DFT results

Ta2AlC MAX phase(10-10) surface (P63/mmc, #194) (8.0-Å-thick slab) was studied in HSEsol+SOC, where its electronic DOS in a window of about ±0.2 eV centered on the Fermi energy equals 0.387 states/eV per atom.
Within vdW-DF2, LaCuNiGe2(1 0 0) surface (P4/nmm, #129) (6.3-Å-thick slab) is found to have an electronic DOS in a window of about ±0.2 eV centered on the Fermi energy of 0.826 states/eV per atom.
Y4Zn3Sn (R-3m, #166) was studied in HSEsol, where its electronic DOS in a window of about ±0.2 eV centered on the Fermi energy equals 0.511 states/eV per atom.
Within hybrid DFT (HSE06), V7Cr(1 0 0) surface (I4/mmm, #139) (4.2-Å-thick slab) is found to have an electronic DOS in a window of about ±0.2 eV centered on the Fermi energy of 0.977 states/eV per atom.
In2Sn7(10-10) surface (P-31m, #162) (19.7-Å-thick slab) was studied in BEEF-vdW (remark: doubtful), where its electronic DOS in a window of about ±0.2 eV centered on the Fermi energy equals 0.543 states/eV per atom.
The (11-20) surface of Zr2In (P63/mmc) (10.0 Å film) was studied in hybrid DFT (HSE06), where its electronic DOS in a window of about ±0.2 eV centered on the Fermi energy equals 0.845 states/eV per atom.
Pt2Cu(0 0 1) surface (Cmcm, #63) (7.7-Å-thick slab) was studied in r2SCAN+SOC, where its electronic DOS in a window of about ±0.2 eV centered on the Fermi energy equals 0.964 states/eV per atom.
LaRhSi2(0 1 0) surface (P21/m, #11) (8.2-Å-thick slab) was studied in optB88-vdW, where its electronic DOS in a window of about ±0.2 eV centered on the Fermi energy equals 0.611 states/eV per atom.
The (111) surface of Y6Al2N (Fm-3m) (11.0 Å film) was studied in DFT (r2SCAN), where its electronic DOS in a window of about ±0.2 eV centered on the Fermi energy equals 1.010 states/eV per atom.
Within DFT (LDA), GdB2 (P6/mmm, #191) is found to have an electronic DOS in a window of about ±0.2 eV centered on the Fermi energy of 0.413 states/eV per atom, an average Fermi velocity of 5.289 10⁵ m/s, a spin polarisation in the vicinity of the Fermi level of -35.27 % and a max. atomic spin moment ms of 7.272 Bohr magnetons.
Within DFT (LDA), a (100) film of TaRu2Ge (about 8 Å thick (on the ordered crystal's own axes), with Os for the outermost Ru) is found to have an electronic DOS in a window of about ±0.2 eV centered on the Fermi energy of 0.674 states/eV per atom.
The (10-10) surface of Mg3La3Pd2In (P-62m) (19.6 Å film) was studied in hybrid DFT (HSE06), where its electronic DOS in a window of about ±0.2 eV centered on the Fermi energy equals 0.617 states/eV per atom.
Mg5Rh4Ga2(0 0 1) surface (P-1, #2) (22.4-Å-thick slab) was studied in DFT (r2SCAN), where its electronic DOS in a window of about ±0.2 eV centered on the Fermi energy equals 0.312 states/eV per atom.
ZrRhPdAl(1 0 0) surface (I-4m2, #119) (8.3-Å-thick slab) was studied in DFT (PBEsol), where its electronic DOS in a window of about ±0.2 eV centered on the Fermi energy equals 0.634 states/eV per atom.
Within DFT (r2SCAN), W3Ag2 (C2/m, #12) is found to have an electronic DOS in a window of about ±0.2 eV centered on the Fermi energy of 0.591 states/eV per atom.
MgLa2Y (P4mm, #99) was studied in hybrid DFT (HSE06), where its electronic DOS in a window of about ±0.2 eV centered on the Fermi energy equals 1.070 states/eV per atom and its average Fermi velocity equals 3.317 10⁵ m/s.
A thin film exposing the (001) face of Ta4NbC5 (thickness ≈ 9 Å) was studied in BEEF-vdW (remark: doubtful), where its electronic DOS in a window of about ±0.2 eV centered on the Fermi energy equals 0.313 states/eV per atom.
Within SG4, PtNi2CuAl4(1 1 0) surface (P4mm, #99) (8.2-Å-thick slab) is found to have an electronic DOS in a window of about ±0.2 eV centered on the Fermi energy of 0.460 states/eV per atom.
Fe(10-10) surface (P6/mmm, #191) (4.5-Å-thick slab) was studied in DFT (PBEsol), where its electronic DOS in a window of about ±0.2 eV centered on the Fermi energy equals 1.188 states/eV per atom, its spin polarisation in the vicinity of the Fermi level equals -32.07 % and its max. atomic spin moment ms equals 2.780 Bohr magnetons.
The (10-10) surface of Hf2Si (P-62m) (12.5 Å film) was studied in DFT (r2SCAN), where its electronic DOS in a window of about ±0.2 eV centered on the Fermi energy equals 0.657 states/eV per atom.
Mg2Ru2Sn (P4/mbm, #127) was studied in SG4, where its electronic DOS in a window of about ±0.2 eV centered on the Fermi energy equals 0.914 states/eV per atom.
VMo2 (C2/m, #12) was studied in hybrid DFT (HSE06), where its electronic DOS in a window of about ±0.2 eV centered on the Fermi energy equals 0.443 states/eV per atom.
Mg4HfAg5(1 0 1) surface (P4/mmm, #123) (6.3-Å-thick slab) was studied in WC, where its electronic DOS in a window of about ±0.2 eV centered on the Fermi energy equals 0.519 states/eV per atom.
Within DFT (PBEsol), Y3MnAl3Ge2(10-10) surface (P-62m, #189) (6.0-Å-thick slab) (remark: not the ground state) is found to have an electronic DOS in a window of about ±0.2 eV centered on the Fermi energy of 0.811 states/eV per atom, a spin polarisation in the vicinity of the Fermi level of -42.28 % and a max. atomic spin moment ms of 2.520 Bohr magnetons.
TiNb2Si6 (C222, #21) was studied in MGGAC, where its electronic DOS in a window of about ±0.2 eV centered on the Fermi energy equals 0.238 states/eV per atom.
Within hybrid DFT (HSE06), the (0001) surface of VRu3 (P63/mmc) (4.2 Å film) is found to have an electronic DOS in a window of about ±0.2 eV centered on the Fermi energy of 0.926 states/eV per atom.
Within DFT (PBEsol), Y2PtAl(1 1 0) surface (P4/mmm, #123) (5.0-Å-thick slab) is found to have an electronic DOS in a window of about ±0.2 eV centered on the Fermi energy of 1.345 states/eV per atom.
Within HISS, Pt4Pd4Bi(1 0 0) surface (I4/mmm, #139) (12.7-Å-thick slab) is found to have an electronic DOS in a window of about ±0.2 eV centered on the Fermi energy of 0.557 states/eV per atom.
Ga2SbS4(1 0 0) surface (I4/m, #87) (7.2-Å-thick slab) was studied in DFT (PBEsol), where its electronic DOS in a window of about ±0.2 eV centered on the Fermi energy equals 0.644 states/eV per atom.
The (10-10) surface of Ca3AuIn3Ge2 (P-62m) (6.3 Å film) was studied in vdW-DF2, where its electronic DOS in a window of about ±0.2 eV centered on the Fermi energy equals 0.852 states/eV per atom.
Zr5MoRh4(1 1 0) surface (P4/mmm, #123) (4.7-Å-thick slab) was studied in vdW-DF2 (remark: doubtful), where its electronic DOS in a window of about ±0.2 eV centered on the Fermi energy equals 0.934 states/eV per atom.
TaMoSe4 (Pm, #6) was studied in DFT (LDA), where its electronic DOS in a window of about ±0.2 eV centered on the Fermi energy equals 0.564 states/eV per atom.